Simulation summary

- BN (F-43m), O on N's site next to Si on B's site, in its lowest form at each charge: DD-r²SCAN (remark: the pair may not be bound; not checked against measurements) transition level above valence band (+2/0) 4.44 eV, pressure coefficient of the transition level's height above the valence band (+2/0) 4 meV/GPa, pressure coefficient of the transition level's depth below the conduction band (+2/0) 0 meV/GPa
- zinc-blende InP, Al_i migration, path: the lowest for long-range travel, charge +1: r²SCAN (remark: a rival form or path lies close; this method missed its lab check) migration barrier at a hydrostatic volume change of -1.5% 0.855 eV, migration barrier at a hydrostatic volume change of +1.5% 0.919 eV, migration barrier at -2% biaxial strain in the (001) plane in the most favourable orientation 0.838 eV, migration barrier at +2% biaxial strain in the (001) plane in the most favourable orientation 0.918 eV, migration barrier at -1% strain under uniaxial stress along [110] in the most favourable orientation 0.847 eV, migration barrier at +1% strain under uniaxial stress along [110] in the most favourable orientation 0.864 eV
- solid Fe2O3 (R-3c), etch reaction 1/2 Fe2O3(s) + 3 HCOOH(g) → Fe(HCOO)3(g) + 1.5 H2O(g): r²SCAN+rVV10 (remark: the last uptake includes an O atom's return to its site) overall reaction energy per atom removed 0.92 eV
- monoclinic HfO2 (P21/c), N on O's site next to Y on Hf's site, charge -1, spin 1/2, on the O site with 4 Hf at a mean 2.20 Å, about C1 symmetry, nucleus: Hf with 6 O at 2.04 to 2.30 Å and 1 N at 2.15 Å, 2.15 Å from the atom with the most spin: HSE06 (remark: this charge is never the stable one; the isotropic part lacks core polarization) principal ¹⁷⁷Hf hyperfine value (smallest in size) -15.0 MHz, principal ¹⁷⁷Hf hyperfine value (middle in size) -16.9 MHz, principal ¹⁷⁷Hf hyperfine value (largest in size) -18.6 MHz
- aqueous cleavage of the Si-Sb bond of SiH2(OH)-SbH2 (a cluster model of antimony-doped silicon) by water (helped by H3PO4), 3 further explicit waters, etchant at 1 mol/L, direct path with no adduct: B3LYP-D4/C-PCM (remark: this method missed its lab check) Gibbs energy rise at 25 °C (between the two points that set ωB97M-V's barrier) 83.4 kJ/mol
- B3 AlP, chromium replacing aluminum (Cr_Al), charge +1, 2 unpaired electrons, no free-carrier scattering, 1e20 defects/cm³: PBEsol (partly with r²SCAN force constants) + T-matrix and Boltzmann transport (remark: the same calculation in r2SCAN missed its lab check on dopants that give free carriers; leaves out scattering by the defect's spin or reorientation) mean phonon-defect scattering rate from the mass change alone (1 THz) 0.039 ns⁻¹, mean phonon-defect scattering rate from the mass change alone (1.5 THz) 0.25 ns⁻¹, mean phonon-defect scattering rate from the mass change alone (2 THz) 1.1 ns⁻¹, mean phonon-defect scattering rate from the mass change alone (3 THz) 22 ns⁻¹, mean phonon-defect scattering rate from the mass change alone (4 THz) 30 ns⁻¹, mean phonon-defect scattering rate from the mass change alone (6 THz) 17 ns⁻¹
- V_Si near the interface of HfO2 over SiO2 on Si0.75Ge0.25(001) biaxially strained to Si, 4.5 Å into the Si0.75Ge0.25 from interface 4, the lower (001) face of Si0.75Ge0.25 against SiO2, at a site bonded to 1 Ge + 3 Si: HSE06 (remark: one site in one model; includes a wider rearrangement of the stack; not converged with the cell's size; this method missed its lab check) effective correlation energy U (charge +1) 0.30 eV, effective correlation energy U (charge 0) 0.39 eV, effective correlation energy U (charge -1) 0.39 eV
- wurtzite AlN, hydrogen–hafnium defect pair (H_i–Hf_Al), charge +1, spin 1/2, about Cs symmetry, nucleus: Al with 4 N at 1.88 to 1.90 Å, 3.63 Å from the atom with the most spin: DD-PBE0 on HSE06 geometries (remark: this charge is never the stable one; the sign means little, as η is near 1) quadrupole coupling eQVzz/h of ²⁷Al 1.70 MHz
- Si2CN4 (Aea2), beryllium replacing silicon (Be_Si), with chemical potentials relative to the elements of -2.6 eV for Be and -2.98 eV for Si: r²SCAN with HSE06 band edges (remark: the host itself is unstable; the chemical potentials are unsure; not checked against measurements) formation energy with Fermi level at valence band top (charge -2) 7.03 eV, formation energy with Fermi level in mid gap 1.26 eV
- the gas-phase ion-pair formation e⁻ + As(NH2)(NHtBu)2 → As(NHtBu)2⁺ + NH2⁻ + e⁻: ωB97M-V//ωB97X-D3(BJ) (remark: not checked against measurements) thermochemical threshold energy at 0 K 7.85 eV
- wurtzite ZnO, vacancy–cadmium defect pair (Va_Zn–Cd_Zn), in the lowest form on its migration path: PBEsol (remark: a rival form or path lies close; not checked against measurements) lowest principal value of the elastic dipole (positive if it expands the crystal) (charge -2, Fermi level at the valence band top) 4.0 eV, middle principal value of the elastic dipole (positive if it expands the crystal) (charge -2, Fermi level at the valence band top) 6.0 eV, highest principal value of the elastic dipole (positive if it expands the crystal) (charge -2, Fermi level at the valence band top) 7.0 eV
- Ge–O bond cleavage in Ge(OH)-OGeOH (a cluster model of GeO) by F⁻ in aqueous solution, 3 further explicit waters, etchant at 1 mol/L, associative path: ωB97M-V/SMD//B3LYP-D4 (remark: this method missed its lab check) electronic energy of the fourth transition state relative to the separated reactants (Ge-F forms and Ge-O breaks) -32.7 kJ/mol, electronic energy of the product complex relative to the separated reactants -90.9 kJ/mol
- hydroxylated monoclinic ZrO2(001), with 7.5 bridging OH per nm², band of the O-H stretch of hydrogen-bonded OH bonded to two Zr (2 modes per cell) at the reacting site before the step O-H* + HfCl4 → O-HfCl3* + HCl, 1.1 nm² cell: r²SCAN+rVV10 (remark: such values missed their lab check in r2SCAN+rVV10) harmonic wavenumber (intensity-weighted mean) 3542 cm-1, harmonic wavenumber with D in place of H 2578 cm-1
- BiSbTe3 (P2/m), silicon replacing antimony (Si_Sb), an ordered alloy: HSE06 (remark: this method missed its lab check) highest stable charge 1 e, lowest stable charge -1 e
- amorphous indium zinc oxide with an atomic In:Zn ratio of 1:2, O atom (bonded to 1 In and 3 Zn at 1.97 to 2.16 Å), defect-free, quenched sample 3: HSE06 on r²SCAN geometries (remark: such values missed their lab check; a learned potential made the glass) quadrupole coupling C_Q of ¹⁷O -1.73 MHz
- Ru(0001), with a full layer of H in fcc hollows, band of the up-and-down vibration of H bonded to three Ru (16 modes per cell), 1.0 nm² cell: PBEsol (remark: not checked against measurements) infrared intensity (per cell, field normal to the surface) 0.3 km/mol